compound, space group, case, measured, method, remark, result
ordered ZrS1.75Se0.25, -, "Cl incorporated on the S sublattice (ClS) (site 3 of 3) in a sheet, 1 of 21 replaced", -, DFT-HSE06, "doubtful: the k-mesh, or the interpolation on it, may be too coarse", vacuum work function 5.25 eV
indium aluminum phosphide In2AlP3, C2221, -, -, DFT-HSE06, -, calculated widest band gap in the vicinity of the Fermi level 2.218 eV; calculated energy of the lowest unoccupied state relative to the highest occupied state 2.218 eV
Ta-Ru-Co-Al compound TaRuCoAl, F-43m, "Ir incorporated on the Co sublattice (IrCo), 1 of 8 replaced", -, mBEEF, -, ΔE_sub -0.77 eV
S4Se4TaW3, Pmm2, "As incorporated on the Se sublattice (AsSe) (next to 3 W), 1 of 8 replaced", -, rev-vdW-DF2, -, ΔE_sub 1.54 eV
ClGdO3Se, Pnma, -, -, DFT-PBEsol, -, average volume per atom 18.7 Å3/atom
CuAl5, P-3m1, "Pb substituting for Al (site 3 of 3), 1 in 20", -, SevenNet-l3i5 (machine-learned potential), -, ΔE_sub 1.41 eV
strontium manganese rhodium germanide SrMnRhGe2, -, "(100) film, thickness ~8 Å, Fe replacing the outermost Mn atoms", -, DFT-HSE06, -, density of states N(E) averaged over approximately E_F ± 0.2 eV 0.304 states/eV per atom; spin polarization near the Fermi level 12.84 %; largest on-site spin moment 3.860 μ_B
As7Cu6PbPt2Sr4, Cm, intermediate pair configuration, -, rev-vdW-DF2, doubtful: it includes the strain energy of another functional's geometry, energy of the pair relative to the two isolated defects -0.271 eV
stishovite (O2Si), P42/mnm, "Na incorporated on the Si sublattice (NaSi), doped with 25% sodium", -, DFT-r2SCAN, -, total magnetic moment per cell 3 μ_B; largest on-site spin moment 0.712 μ_B
Sr-Pd-Zn-Al compound Sr2Pd4Zn3Al, P-4m2, "Tl incorporated on the Al sublattice (TlAl), 1 of 4 replaced", -, r²SCAN+SOC, -, density of states N(E) averaged over approximately E_F ± 0.4 eV 0.395 states/eV per atom
CNb6P2, C2/m, "Ta incorporated on the Nb sublattice (TaNb) (14-fold site), 1 of 18 replaced", -, DFT-HSE06, doubtful: it includes the strain energy of another functional's geometry, ΔE_sub 0.05 eV
Al2Co2Cu2HfTi, P-4m2, "neutral vacancy on the Hf sublattice (VHf), relative to the pure elements, supercell of 32 atoms", -, DFT-PBEsol, -, ΔE_f 1.88 eV
scheelite-type GdO4V, -, "Cl incorporated on the O sublattice (Cl_O), 1 of 16 replaced", -, DFT-PBEsol, -, a-axis length 5.133 angstrom; unit-cell parameter c 11.38 angstrom; mean distance between the dopant and the closest atom 2.345 angstrom; volume change per atom 4.268 %
Mg-Pd compound Mg4Pd3, R-3, "neutral interstitial H (H_i), 28-atom cell, Pd-rich growth conditions", -, vdW-DF-cx, doubtful: it includes the strain energy of another functional's geometry, ΔE_f 0.03 eV
Mg3RhCu2In3, P-62m, "(10-10) surface, 6.6 Å film", -, DFT-HSE06, -, density of states N(E) averaged over approximately E_F ± 0.2 eV 0.347 states/eV per atom
Hf-Zn-Ga compound Hf2Zn2Ga, Cmmm, "(110) surface, 4.0 Å thick film", -, HSE12+SOC, -, calculated band gap 0.00 eV
Ta-Ir-Al compound TaIr3Al2, P4/mmm, -, -, MS-B86bl, -, density of states N(E) averaged over approximately E_F ± 0.4 eV 0.296 states/eV per atom
V2TiO5, Cmcm, "(001) surface, 4.9 Å film", -, r²SCAN+D3(BJ)-ATM, doubtful: it includes the strain energy of another functional's geometry, surface energy γ 1.44 J m⁻²
Ni-Ga-Al compound Ni6Ga8Al, R-3, "(0001) surface, 9.7 Å thick film", -, HISS, doubtful, density of states N(E) averaged over approximately E_F ± 0.2 eV 0.273 states/eV per atom
scandium indium aluminum nitride Sc4In2AlN7, Imm2, "neutral vacancy on the N sublattice (VN) (site 1 of 7), relative to the pure elements, supercell of 28 atoms", -, SG4, -, ΔE_f 2.72 eV
zirconium tantalum germanide Zr2TaGe2, P4/mbm, -, -, DFT-r2SCAN, -, heat of formation -0.79 eV/atom
N2PSnZr4(11-20) surface, P-6m2, 5.0 Å thick film, -, HSE12s, -, density of states N(E) averaged over approximately E_F ± 0.2 eV 0.445 states/eV per atom
ordered MgBr0.5I1.5, Pm, "sheet, 2L", -, r²SCAN+rVV10, -, E_vac − E_CBM 2.43 eV
tetragonal CaO3Ti perovskite, -, -, CaO3Ti (Pnma): formation enthalpy -1660.6 kJ/mol (298 K), DFT-HSE06, -, heat of formation -3.27 eV/atom